DFT results

Within ωB97M-V/SMD//B3LYP-D4, the aqueous cleavage of the Al-N bond of [Al(OH)3-NH2]⁻ (a cluster model of AlN in an alkali) by F⁻ (3 further explicit waters, etchant at 1 mol/L, a path on which the metal first binds the new group) (remark: this method missed its lab check; continuum solvation is poor at so high a charge; includes the metal's uptake of water; the metal may hold too few waters) is found to have a ΔE$_{el}$(separated reactants → reactant complex) of -97.0 kJ mol⁻¹, an electronic energy of the first transition state (Al-F bond formation) relative to the separated reactants of -57.4 kJ mol⁻¹, an electronic energy of the pre-cleavage intermediate bearing a new non-water ligand on the metal, referenced to the free reactants of -87.4 kJ mol⁻¹, an electronic energy of the second transition state (Al–N bond breaking) with respect to the isolated reactants of -66.4 kJ mol⁻¹ and an electronic energy of the product complex relative to the isolated reactants of -97.6 kJ mol⁻¹.
HF$_2$⁻-induced splitting of Si(OH)$_3$-OSi(OH)$_3$ (SiO$_2$ model cluster) at its Si–O bond under aqueous conditions (4 further explicit waters, etchant at 1 mol/L, associative path) was studied in ωB97M-V/SMD//B3LYP-D4 (remark: this method missed its lab check), where its ΔE$_{el}$(separated reactants → reactant complex) equals -79.7 kJ mol⁻¹, its electronic energy of the first transition state (Si-F bond formation) relative to the separated reactants equals -46.8 kJ mol⁻¹, its ΔE$_{elec}$ of the intermediate (adduct) vs. separated reactants equals -71.0 kJ mol⁻¹, its relative electronic energy of transition state 2 (Si-O scission and H transfer, separated reactants as zero) equals -56.1 kJ mol⁻¹ and its electronic energy of the product complex relative to the isolated reactants equals -87.5 kJ mol⁻¹.
the wet-etch reaction in which liquid water breaks the Si-Si bond of silicon modeled as a Si(SiH$_3$)$_2$(OH)-SiH$_3$ cluster (no further explicit waters, etchant at 1 mol/L, direct path with no adduct) was studied in ωB97M-V/SMD//B3LYP-D4 (remark: this method missed its lab check; a structure keeps a stray imaginary mode), where its ΔE$_{el}$(separated reactants → reactant complex) equals -20.7 kJ mol⁻¹.
the aqueous oxidation of the Si-H bond of Si(OSiH3)3-H (a cluster model of silicon's native oxide) by H2O2 (3 further explicit waters, etchant at 1 mol/L, multistep oxidation) was studied in ωB97M-V/SMD//B3LYP-D4 (remark: this method missed its lab check), where its ΔE$_{el}$(separated reactants → reactant complex) equals -28.9 kJ mol⁻¹, its electronic energy change from the isolated reactants to the first TS (silicon–oxygen bond formation and 2 hydrogen transfers) equals 15.6 kJ mol⁻¹, its ΔE$_{elec}$ of the intermediate (adduct) vs. separated reactants equals 14.1 kJ mol⁻¹, its electronic energy of the second transition state relative to the separated reactants (H-O forms, Si-H breaks, O-O breaks and H transfer) equals 72.1 kJ/mol and its electronic energy of the product complex relative to the isolated reactants equals -489.7 kJ mol⁻¹.